Computed values

[r2SCAN meta-GGA] Zn3Au4Ag (space group P4/mmm, No. 123): (ρλ)_max (worst transport axis) = 10.3 ×10⁻¹⁶ Ω m²
[r2SCAN meta-GGA] RhAg7F12 (space group R-3, No. 148): (ρλ)_max (worst transport axis) = 129 ×10⁻¹⁶ Ω m², spin polarization P of the electric current = -99 %